Computed values

AlSb in F-43m, Ga on Al's site, neutral / r2SCAN / distance of the gallium atom from its nominal lattice position 0.00 angstrom
rocksalt magnesia, gallium-on-magnesium substitution, defect charge of +1 / r2SCAN / distance of the gallium atom from its nominal lattice position 0.00 angstrom
c-boron phosphide, gallium-on-boron substitution, charge state q = 0 / r2SCAN / distance of the gallium atom from its nominal lattice position 0.00 angstrom
cubic boron arsenide in No. 216, gallium-on-boron substitution, charge state q = 0 / r2SCAN / distance of the gallium atom from its nominal lattice position 0.00 angstrom